dehydrated amorphous SiO2 with strained, exposed Si sites and 1.4 free OH/nm², O atom (bonded to H and P; accepting an H bond from O, donating an H bond to O; one of 2 alike) of intact adsorbed BuPO3H2, adsorption density 0.69 nm⁻²
functional: PBEsol ΔSCF on r²SCAN+rVV10 geometries
remark: its lab check passed, but had no case like this; one small patch, and a learned potential made the glass; the surface is metastable, as it has a lower form; at best metastable, as a reacted form is lower
BE(O 1s) relative to E_vac of the surface prior to adsorption (single-line experimental calibration): 539.40 eV
binding energy offset of the oxygen 1s photoemission peak from the substrate's own peak: 1.22 eV

hydroxylated m-HfO2(-111) with terminal and bridging OH coverages of 2.3 and 2.3 nm⁻², surface O atom (bonded to 3 Hf, and to Si of the adsorbate; 1.0 Å below the adsorbate-free surface's top heavy atom) beside intact adsorbed Si2Cl6, adsorption density 0.76 nm⁻²
functional: PBEsol ΔSCF on r²SCAN+rVV10 geometries
remark: its lab check passed, but had no case like this; partly dissociated, with a bond stretched by over 18%; at best metastable, as a reacted form is lower
BE(O 1s) relative to E_vac of the surface prior to adsorption (single-line experimental calibration): 536.09 eV
binding energy offset of the oxygen 1s photoemission peak from the substrate's own peak: 0.75 eV

hydroxylated α-Al2O3(0001) slab carrying 15.3 bridging OH groups per square nanometer of surface, surface O atom (bonded to H and 2 Al, and to Hf of the adsorbate; 0.1 Å above the adsorbate-free surface's top heavy atom; one of 2 alike) beside the adsorbed product of the step O-H* + Hf(OMe)4 → O-Hf(OMe)3* + MeOH, adsorption density 0.73 nm⁻²
functional: HSE06 ΔSCF on r²SCAN+rVV10 geometries
remark: its lab check passed, but had no case like this; the product may have lower forms
BE(O 1s) relative to E_vac of the surface prior to adsorption (single-line experimental calibration): 536.24 eV
binding energy offset of the oxygen 1s photoemission peak from the substrate's own peak: 2.09 eV